DFT results

| crystal | system | method | remark | reaction energy (electronic) [eV] | reaction Gibbs energy at 200 °C with all gaseous species at partial pressures of 1 bar [eV] | reaction Gibbs energy at 300 °C with all gaseous species at partial pressures of 1 bar [eV] | reaction Gibbs energy at 400 °C with all gaseous species at partial pressures of 1 bar [eV] |
|---|---|---|---|---|---|---|---|
| ruthenium growth reaction RuF5(gas) + 5/2 SiH(CH3)3(gas) → Ru(solid) + 5/2 SiF(CH3)3(gas) + 5/2 HF(gas) | - | rev-vdW-DF2 | this method missed its lab check, putting depositions too far uphill | -7.87 | -8.53 | -8.69 | -8.86 |
| reaction 5 Ni(CH2CHCH2)2(g) + 3/2 [AlCl3]2(g) → Ni5Al3(s) + 11/2 C2H4(g) + 19/2 C2H2(g) + 9 HCl(g) | - | RPBE//rev-vdW-DF2 | this method missed its lab check, putting depositions too far uphill | 23.33 | 9.15 | 6.55 | 3.95 |
| overall reaction Mo(CO)6 (g) + 2SiCl4 (g) + 4H2 (g) → MoSi2 (s) + 6CO (g) + 8HCl (g) | - | rev-vdW-DF2 | this method missed its lab check, putting depositions too far uphill | 9.58 | 4.28 | 3.25 | 2.22 |
| reaction Ni(iPr-dad)2(g) + 2 SiH3CH3(g) → NiSi2(s) + iPr-dad(g) + 5/3 CH3CHCH2(g) + CH2CCH2(g) + 2 HCN(g) + 6 H2(g) | iPr-dad: 1,4-diisopropyl-1,4-diazabutadiene | rev-vdW-DF2 | this method missed its lab check, putting depositions too far uphill | 6.46 | -0.63 | -1.88 | -3.14 |
| TiSi2(s) formation via TiI4(g) + 8 SiH3Cl(g) → TiSi2(s) + 4 SiCl2(g) + 2 SiI2(g) + 12 H2(g) | - | optB88-vdW//rev-vdW-DF2 | this method missed its lab check, putting depositions too far uphill | 8.09 | 2.20 | 1.11 | 0.01 |
| reaction 13/2 [Al(N(CH3)2)3]2(g) + 12 Ti(CH3)Cl3(g) → Ti3Al(s) + 12 Al(N(CH3)2)2(CH3)(g) + 9 TiCl4(g) + 15/2 HN(CH3)2(g) + 15/2 CH3NCH2(g) | - | r2SCAN+rVV10//rev-vdW-DF2 | this method missed its lab check, putting depositions too far uphill | 26.24 | 10.01 | 6.83 | 3.69 |
| the reaction Mo(CH2CHCH2)Cp(CO)2(g) + 5/2 N2H4(g) → Mo(s) + CH2CCH2(g) + 5 HCN(g) + 2 CO(g) + 11/2 H2(g) | - | optB88-vdW//rev-vdW-DF2 | this method missed its lab check, putting depositions too far uphill | 8.47 | -0.18 | -1.63 | -3.08 |
| IrH(PF3)4(g) + 1/2 CH3OH(g) = Ir(s) + 4 PF3(g) + 1/2 CH4(g) + 1/2 H2O(g) | - | rev-vdW-DF2 | this method missed its lab check, putting depositions too far uphill | 1.41 | -1.42 | -1.96 | -2.49 |
| the reaction 1/2 [RhCl(PF3)2]2(g) + 1/2 H2(g) → Rh(s) + 2 PF3(g) + HCl(g) | - | rev-vdW-DF2 | this method missed its lab check, putting depositions too far uphill | 1.05 | -0.63 | -0.95 | -1.26 |
| reaction Cu(hfac)(vtms)(g) + 3 [Al(CH3)2Cl]2(g) → CuAl2(s) + Al(hfac)(CH3)2(g) + 3 Al(CH3)Cl2(g) + vtms(g) + 7/3 CH3CCH(g) + 35/6 H2(g) | hfac: hexafluoroacetylacetonate, vtms: vinyltrimethylsilane, SiC5H12 | rev-vdW-DF2 | this method missed its lab check, putting depositions too far uphill | 8.54 | 1.52 | 0.31 | -0.90 |
| reaction 7 Al(CH3CH(CH2)CH3)3(g) + TiF4(g) → Al3Ti(s) + 4 Al(CH3CH(CH2)CH3)2F(g) + 13 CH3C(CH2)CH3(g) + 13/2 H2(g) | - | rev-vdW-DF2 | this method missed its lab check, putting depositions too far uphill | 7.46 | -5.47 | -7.79 | -10.10 |
| reaction 2 RuCp2(g) + 3 SiHCl3(g) + 13 H2(g) → Ru2Si3(s) + 10 C2H4(g) + 9 HCl(g) | - | RPBE//rev-vdW-DF2 | this method missed its lab check, putting depositions too far uphill | 1.70 | 0.56 | 0.04 | -0.44 |